Calculations on Cs₂InAlCl₆ (space group Fm3̄m) with PET-OMAD-S (machine-learned potential) yield a Hill shear modulus of 9.53 GPa, a Young's modulus (Voigt–Reuss–Hill average) of 25.37 GPa, a C11 of 51.22 GPa, a C12 of 11.93 GPa and a C44 of 5.60 GPa.

Calculations on Mn₂FeCo (space group P4/mmm) with MEAM (force field) (remark: without LO-TO splitting) yield a highest phonon wavenumber at q = 0 (without LO–TO splitting) of 244 cm-1.